First-principles data

Task: estimate the r2SCAN meta-GGA result for cubic K3Ba4AgZr4Nb4O24 (space group P-43m).
Answer: shear modulus μ 103 GPa and E 259 GPa